Simulation summary

We ran r2SCAN on the (100) ScCoBN surface [P4/nmm, #129] (d$_{slab}$ = 6.6 Å) and found that its average nearest-neighbor distance is 1.769 angstrom, its film thickness t from the outermost nuclear positions is 5.130 angstrom and its shortest interatomic contact is 1.419 angstrom.